Crystal & System & Theory & Remark & O 1s binding energy relative to the average for oxygen in the defect-free film [eV] \\
\hline
amorphous-phase InGaZnO4 & O atom (neighbours Ga at 1.90 Å (which has 4 O), In at 2.13 Å (5 O), In at 2.14 Å (5 O); 2.67 Å from the defect) at an O vacancy (charge 0; the missing O was bonded to 1 In, 1 Ga and 1 Zn; nearest metals In at 1.8 Å, Zn at 1.9 Å, Ga at 2.3 Å, In at 2.9 Å and In at 3.5 Å) & HSE06 ΔSCF on r2SCAN geometries & not checked against measurements; a learned potential made the glass & 0.34 \\